First-principles data

With transition-state theory on PBEsol, we obtain for a single Mo adatom at an A step (with a square microfacet) of Zr(0001) (remark: the same calculation in r2SCAN+rVV10 missed its lab check on barriers; the prefactor is assumed, and may be tenfold off; only a scale, as the barrier is under 3 kT) a rate per path of descending the step by exchange (25 °C) of 2.3e+11 s⁻¹, a rate per path of descending the step by exchange (100 °C) of 4e+11 s⁻¹, a rate per path of descending the step by exchange (250 °C) of 7.7e+11 s⁻¹ and a rate per path of descending the step by exchange (400 °C) of 1.1e+12 s⁻¹.